At the LDA level, MgTaAu2 (space group P4/mmm) (remark: doubtful: it includes the strain energy of another functional's geometry) shows a formation energy of -0.32 eV/atom.
At the PBEsol level, TaAg2 (space group Cmcm) shows a formation energy of 0.37 eV/atom.
At the PBEsol level, tetragonal GaNbO₄ (space group I-4) shows a formation energy of -2.29 eV/atom.
At the PET-OMat-S (machine-learned potential) level, monoclinic AgMgBi (space group C2/m) shows a formation energy of -0.07 eV/atom.